Computed values

w-AlN, phosphorus on the aluminum site (P_Al), net magnetization 0 μB (q = +2), 1 μB (q = +1) | DD-r2SCAN (remark: one charge is never the lowest (negative U); such values missed their lab check) | relaxation energy (charge +2, from the geometry of charge +1) 2.06 eV | Huang Rhys factor (charge +2, from the geometry of charge +1) 30 | effective phonon energy (charge +2, along the +2/+1 configuration coordinate) 66 meV | effective phonon energy (charge +1, along the +2/+1 configuration coordinate) 61 meV | emission width at 0 K (hole capture at charge +1) 0.87 eV
corundum (Al₂O₃), tantalum on the aluminum site (Ta_Al), net magnetization 1 μB (q = +1), 2 μB (q = 0) | hybrid DFT (HSE06) (remark: such values missed their lab check) | relaxation energy (charge +1, from the geometry of charge 0) 1.16 eV | Huang Rhys factor (charge +1, from the geometry of charge 0) 15 | effective phonon energy (charge +1, along the +1/0 configuration coordinate) 70 meV | relaxation energy (charge 0, from the geometry of charge +1) 1.17 eV | Huang Rhys factor (charge 0, from the geometry of charge +1) 15 | effective phonon energy (charge 0, along the +1/0 configuration coordinate) 66 meV
diamond cubic Si, bismuth on a lattice site complexed with a silicon self-interstitial (Bi_Si–Siᵢ), N↑ − N↓ equivalent to 0 μB at q = +1 and 1 μB at q = 0, higher-lying local minimum at q = 0 | hybrid DFT (HSE06) (remark: such values missed their lab check) | relaxation energy (charge +1, from the geometry of charge 0) 0.07 eV | Huang Rhys factor (charge +1, from the geometry of charge 0) 3.6 | effective phonon energy (charge +1, along the +1/0 configuration coordinate) 19 meV | relaxation energy (charge 0, from the geometry of charge +1) 0.06 eV | Huang Rhys factor (charge 0, from the geometry of charge +1) 3.4 | effective phonon energy (charge 0, along the +1/0 configuration coordinate) 19 meV
monoclinic HfO2 (space group P21/c), N on O's site next to a vacancy of O, on the O site with 4 Hf neighbours at a mean 2.20 Å and the O site with 3 Hf neighbours at a mean 2.08 Å, net spin 0 μB at charge +1 and 1 μB at charge 0 | DD-r2SCAN (remark: such values missed their lab check) | relaxation energy (charge +1, from the geometry of charge 0) 1.23 eV | Huang Rhys factor (charge +1, from the geometry of charge 0) 40 | effective phonon energy (charge +1, along the +1/0 configuration coordinate) 26 meV | relaxation energy (charge 0, from the geometry of charge +1) 1.20 eV | Huang Rhys factor (charge 0, from the geometry of charge +1) 38 | effective phonon energy (charge 0, along the +1/0 configuration coordinate) 26 meV
4H-SiC, carbon on the silicon site complexed with a silicon vacancy (C_Si–V_Si), Si(h)–Si(h) pair, M = 1 μB (q = +1), M = 0 μB (q = 0) | hybrid DFT (HSE06) (remark: the same atoms are lower as another defect; may be a broken-symmetry spin state; the spin is unsure; such values missed their lab check) | relaxation energy (charge +1, from the geometry of charge 0) 0.44 eV | Huang Rhys factor (charge +1, from the geometry of charge 0) 14 | effective phonon energy (charge +1, along the +1/0 configuration coordinate) 27 meV | relaxation energy (charge 0, from the geometry of charge +1) 0.97 eV | Huang Rhys factor (charge 0, from the geometry of charge +1) 15 | effective phonon energy (charge 0, along the +1/0 configuration coordinate) 63 meV